Computed values

Compound	Case	Functional	Remark	Result
amorphous SiO₂ with a surface OH concentration of 4.1 per nm²	reaction O-H* + SiH2(NEt2)2 → O-SiH2(NEt2)* + HNEt2 (first ligand exchange), A = 1.45 nm² per surface cell	r2SCAN+rVV10	this method missed its lab check on barriers; a higher saddle may lie on the way; one patch of a glass that a learned potential made	forward reaction barrier from the adsorbed state 0.17 eV; TS energy vs. separated reactants -1.02 eV; max(E_j − E_i) over all states i and later states j of the reaction path, including the desorbed state 0.17 eV
bare Si0.5Ge0.5(100), with buckled dimers (p(2×2))	reaction Ge2H6 → GeH2* + H* + GeH3* (in which further bonds part too), 1.22 nm² cell	optB88-vdW//r2SCAN+rVV10	r2SCAN+rVV10 missed its lab check on barriers; a lower path may exist; one random arrangement of the alloy	transition-state energy relative to the adsorbed state 0.69 eV; apparent activation energy relative to the separated reactants 0.00 eV
amorphous HfO2 with 6.7 OH per nm²	reaction C3H9Si* + H2O → C3H10OSi + H* at a full inhibitor layer of methoxytrimethylsilane (bound by SiMe3(OMe) + H* → SiC3H9* + CH4O; 2.5 per nm²), 1.19 nm² cell	ωB97M-V//r2SCAN+rVV10	r2SCAN+rVV10 missed its lab check on layers' densities and losses; one patch of a glass that a learned potential made	transition-state energy relative to the adsorbed state 2.18 eV; apparent activation energy relative to the separated reactants 1.16 eV; energy of the adsorbed products relative to the separated reactants -0.22 eV; overall energy change of reaction from isolated reactants to isolated products 0.51 eV; energy of desorption of the volatile product 0.73 eV
dimerized Si(100)-(2×1) surface saturated with one H atom per dimer atom	reaction Si-H* + RuCpEt(CO)2 → Si-RuEt(CO)2* + CpH (RuCpEt(CO)2 = dicarbonyl(cyclopentadienyl)(ethyl)ruthenium), A = 1.18 nm² per cell	HSE06-D3(BJ)//r2SCAN+rVV10	r2SCAN+rVV10 missed its lab check on barriers	transition-state energy relative to the adsorbed state 1.86 eV; apparent activation energy relative to the separated reactants 1.23 eV